Simulation summary

Calculations on the gas-phase reaction Si(CH3)2(N(CH3)2)2 + cyclo[NHSiH2NHSiH2] → Si(CH3)2(N(CH3)2)(cyclo[NSiH2NHSiH2]) + HN(CH3)2 (second reactant: a molecular model of a silazane ring of two Si; surface modeled: silicon nitride) with ωB97X-D3(BJ) (remark: a structure keeps a stray imaginary mode) yield an entropy of reaction at 298 K and 1 bar of 7.9 J/(mol K) and a ZPE contribution to the enthalpy of reaction of 3.3 kJ mol⁻¹.
Calculations on the gas-phase protolysis NiCp2 + CH3OH → Ni(CH3O)Cp + CpH with ωB97X-D3(BJ) yield an entropy of reaction at 298 K and 1 bar of 45.0 J/(mol K) and a ZPE contribution to the enthalpy of reaction of -1.7 kJ mol⁻¹.
With ωB97X-D3(BJ), we obtain for the gas-phase silylation Ni(tmeda)Cl2 + Si2H6 → Ni(tmeda)(SiH3)Cl + SiH3Cl (tmeda: tetramethylethylenediamine) an entropy of reaction at 298 K and 1 bar of -19.9 J/(mol K) and a ZPE contribution to the enthalpy of reaction of 4.7 kJ mol⁻¹.
With ωB97X-D3(BJ), we obtain for the ligand redistribution ZnCl2(g) + Si2H6(g) → ZnHCl(g) + SiH3SiH2Cl(g) an entropy of reaction at 298 K and 1 bar of 18.0 J/(mol K) and a ZPE contribution to the enthalpy of reaction of -1.2 kJ mol⁻¹.
With ωB97X-D3(BJ), we obtain for the ligand redistribution Ga(CH3)3(g) + SiH(CH3)3(g) → GaH(CH3)2(g) + Si(CH3)4(g) an entropy of reaction at 298 K and 1 bar of -15.6 J/(mol K) and a ZPE contribution to the enthalpy of reaction of -1.1 kJ mol⁻¹.
With ωB97X-D3(BJ), we obtain for the gas-phase reaction WCl5 + Si(OH)(OSiH3)3 → W(OSi(OSiH3)3)Cl4 + HCl (second reactant: a molecular model of a lone silanol; surface modeled: silica) an entropy of reaction at 298 K and 1 bar of -57.4 J/(mol K) and a ZPE contribution to the enthalpy of reaction of -7.1 kJ mol⁻¹.
Calculations on the abstraction reaction CuI(g) + CH3(g) → Cu(g) + CH3I(g) with ωB97X-D3(BJ) yield an entropy of reaction at 298 K and 1 bar of -31.7 J/(mol K) and a ZPE contribution to the enthalpy of reaction of 17.4 kJ mol⁻¹.
With ωB97X-D3(BJ), we obtain for the gas-phase reaction H2O + cyclo[OSiH2OSiH2OSiH2] → HOSiH2OSiH2OSiH2OH (second reactant: a molecular model of a siloxane ring of three Si; surface modeled: silica) an entropy of reaction at 298 K and 1 bar of -110.6 J/(mol K) and a ZPE contribution to the enthalpy of reaction of 7.9 kJ mol⁻¹.
With ωB97X-D3(BJ), we obtain for the gas-phase reaction Si(CH3)3(OCH3) + Si(O)(OSiH3)3 → Si(CH3)3(OCH2) + Si(OH)(OSiH3)3 (second reactant: a molecular model of a non-bridging oxygen, which is an Si-O radical; surface modeled: silica) an entropy of reaction at 298 K and 1 bar of 1.6 J/(mol K) and a ZPE contribution to the enthalpy of reaction of -6.4 kJ mol⁻¹.
With ωB97X-D3(BJ), we obtain for the gas-phase ligand exchange ScCp3 + AlH3 → ScHCp2 + AlH2Cp an entropy of reaction at 298 K and 1 bar of 60.3 J/(mol K) and a ZPE contribution to the enthalpy of reaction of -1.6 kJ mol⁻¹.
With ωB97X-D3(BJ), we obtain for the gas-phase reaction HfCp2Cl2 + cyclo[NHSiH2NHSiH2] → Hf(cyclo[NSiH2NHSiH2])Cp2Cl + HCl (second reactant: a molecular model of a silazane ring of two Si; surface modeled: silicon nitride) (remark: a structure keeps a stray imaginary mode) an entropy of reaction at 298 K and 1 bar of -31.8 J/(mol K) and a ZPE contribution to the enthalpy of reaction of -9.5 kJ mol⁻¹.
Calculations on the gas-phase reaction WF6 + SiH3OSiOSiH3 → W(SiF(OSiH3)2)F5 (second reactant: a molecular model of a twofold Si, which is a silylene; surface modeled: silica) with ωB97X-D3(BJ) yield an entropy of reaction at 298 K and 1 bar of -161.0 J/(mol K) and a ZPE contribution to the enthalpy of reaction of 7.8 kJ mol⁻¹.
Calculations on the gas-phase reaction HfI4 + C6H5OH → Hf(OC6H5)I3 + HI (second reactant: a molecular model of a phenolic hydroxyl; surface modeled: an oxidised carbon mask, or a resist) with ωB97X-D3(BJ) yield an entropy of reaction at 298 K and 1 bar of -1.2 J/(mol K) and a ZPE contribution to the enthalpy of reaction of -14.5 kJ mol⁻¹.
With ωB97X-D3(BJ), we obtain for IrCl3 + Si2H6 → Ir(SiH3)Cl2 + SiH3Cl (silylation, gas phase) an entropy of reaction at 298 K and 1 bar of 4.5 J/(mol K) and a ZPE contribution to the enthalpy of reaction of 4.2 kJ mol⁻¹.
Calculations on the gas-phase ligand exchange TiCl4 + AlH3 → TiHCl3 + AlH2Cl with ωB97X-D3(BJ) yield an entropy of reaction at 298 K and 1 bar of 30.4 J/(mol K) and a ZPE contribution to the enthalpy of reaction of 2.4 kJ mol⁻¹.
Calculations on the gas-phase protolysis Ti(N(CH3)2)4 + HCl → Ti(N(CH3)2)3Cl + HN(CH3)2 with ωB97X-D3(BJ) yield an entropy of reaction at 298 K and 1 bar of 20.4 J/(mol K) and a ZPE contribution to the enthalpy of reaction of 17.0 kJ mol⁻¹.
With ωB97X-D3(BJ), we obtain for the gas-phase oxidative addition RuCl4 + H2 → RuH2Cl4 (remark: a ground state's spin is unsure; a structure keeps a stray imaginary mode; spin-contaminated; a species has a lower, rearranged form; the bond is only partly broken in the product) an entropy of reaction at 298 K and 1 bar of -108.4 J/(mol K) and a ZPE contribution to the enthalpy of reaction of 13.2 kJ mol⁻¹.
Calculations on the gas-phase reaction Ru(tmm)(CO)2 + Si(OH)(NH2)3 → RuH(OSi(NH2)3)(tmm)(CO)2 (second reactant: a molecular model of a silanol on nitride; surface modeled: silicon nitride; tmm: trimethylenemethane) with ωB97X-D3(BJ) (remark: the pair has a much lower bound form, so the molecule may stay on the site instead; the new group bends back onto the metal, which a surface may not allow; a species has a lower, rearranged form; a species is a high-lying triplet, not what would really form) yield an entropy of reaction at 298 K and 1 bar of -164.2 J/(mol K) and a ZPE contribution to the enthalpy of reaction of -11.6 kJ mol⁻¹.
With ωB97X-D3(BJ), we obtain for the gas-phase protolysis TaBr5 + N2H4 → Ta(NH2NH)Br4 + HBr an entropy of reaction at 298 K and 1 bar of -20.0 J/(mol K) and a ZPE contribution to the enthalpy of reaction of -9.4 kJ mol⁻¹.
With ωB97X-D3(BJ), we obtain for the gas-phase protolysis Pt(CH3)2(cod) + N2H4 → Pt(NH2NH)(CH3)(cod) + CH4 (cod: 1,5-cyclooctadiene) an entropy of reaction at 298 K and 1 bar of -28.3 J/(mol K) and a ZPE contribution to the enthalpy of reaction of -3.5 kJ mol⁻¹.
Calculations on the gas-phase reaction of WF6 with Al(N(CH3)2)3 giving W(N(CH3)2)F5 and Al(N(CH3)2)2F by ligand exchange with ωB97X-D3(BJ) yield an entropy of reaction at 298 K and 1 bar of 42.6 J/(mol K) and a ZPE contribution to the enthalpy of reaction of -0.1 kJ mol⁻¹.
Calculations on the gas-phase oxidative addition RhCp(CO) + CH4 → RhH(CH3)Cp(CO) with ωB97X-D3(BJ) yield an entropy of reaction at 298 K and 1 bar of -146.6 J/(mol K) and a ZPE contribution to the enthalpy of reaction of 6.6 kJ mol⁻¹.
Calculations on the gas-phase silylation Co(acac)2 + SiH4 → Co(SiH3)(acac) + Hacac (Hacac: acetylacetone (enol), acac: acetylacetonate) with ωB97X-D3(BJ) yield an entropy of reaction at 298 K and 1 bar of 64.5 J/(mol K) and a ZPE contribution to the enthalpy of reaction of 7.8 kJ mol⁻¹.
Calculations on the gas-phase ligand exchange MoH2Cp2 + Al(CH3)2Cl → MoHCp2Cl + AlH(CH3)2 with ωB97X-D3(BJ) yield an entropy of reaction at 298 K and 1 bar of 2.0 J/(mol K) and a ZPE contribution to the enthalpy of reaction of -2.7 kJ mol⁻¹.
Calculations on the bimolecular gas-phase abstraction step SiCl3 + MoOCl4 → SiCl4 + MoOCl3 with ωB97X-D3(BJ) yield an entropy of reaction at 298 K and 1 bar of 7.4 J/(mol K) and a ZPE contribution to the enthalpy of reaction of 0.8 kJ mol⁻¹.
With ωB97X-D3(BJ), we obtain for the gas-phase ligand exchange Ni(CH2CHCH2)Cp + Si2H6 → NiHCp + CH2CHCH2SiH2SiH3 an entropy of reaction at 298 K and 1 bar of 57.6 J/(mol K) and a ZPE contribution to the enthalpy of reaction of -6.0 kJ mol⁻¹.
Calculations on the gas-phase abstraction Ir(acac)(CO)2 + Cl → Ir(CH3C(O)CHC(CH2)O)(CO)2 + HCl (acac: acetylacetonate) with ωB97X-D3(BJ) yield an entropy of reaction at 298 K and 1 bar of 23.9 J/(mol K) and a ZPE contribution to the enthalpy of reaction of -16.8 kJ mol⁻¹.
With ωB97X-D3(BJ), we obtain for the gas-phase reaction Hf(CH3O)(MeCp)2(CH3) + SiH3OH → Hf(OSiH3)(CH3O)(MeCp)2 + CH4 (second reactant: a molecular model of a lone silanol, in its smallest model; surface modeled: silica) an entropy of reaction at 298 K and 1 bar of -31.0 J/(mol K) and a ZPE contribution to the enthalpy of reaction of 1.0 kJ mol⁻¹.
With ωB97X-D3(BJ), we obtain for the gas-phase reaction Hf(MeCp)2(CH3)2 + HOSiH2OSiH2OH → Hf(OSiH2OSiH2OH)(MeCp)(CH3)2 + MeCpH (second reactant: a molecular model of a pair of neighbouring silanols; surface modeled: silica; MeCpH: 1-methylcyclopentadiene) (remark: the new group bends back onto the metal, which a surface may not allow) an entropy of reaction at 298 K and 1 bar of 5.4 J/(mol K) and a ZPE contribution to the enthalpy of reaction of -4.7 kJ mol⁻¹.
With ωB97X-D3(BJ), we obtain for the ligand redistribution NbF5(g) + AlH3(g) → NbHF4(g) + AlH2F(g) an entropy of reaction at 298 K and 1 bar of 23.3 J/(mol K) and a ZPE contribution to the enthalpy of reaction of 5.6 kJ mol⁻¹.
With ωB97X-D3(BJ), we obtain for the ligand redistribution TiF4(g) + Al(C2H5)3(g) → Ti(C2H5)F3(g) + Al(C2H5)2F(g) an entropy of reaction at 298 K and 1 bar of 33.4 J/(mol K) and a ZPE contribution to the enthalpy of reaction of -0.4 kJ mol⁻¹.
With ωB97X-D3(BJ), we obtain for the gas-phase ligand exchange Pt(MeCp)(CH3)3 + AlCl3 → Pt(CH3)3Cl + Al(MeCp)Cl2 an entropy of reaction at 298 K and 1 bar of 25.1 J/(mol K) and a ZPE contribution to the enthalpy of reaction of -0.5 kJ mol⁻¹.